First-principles data

Compound; Symmetry; Method; Average volume per atom [Å3/atom]
BaSrZrTiO6; Pmmm, no. 47; rigid-ion Morse (force field); 13.5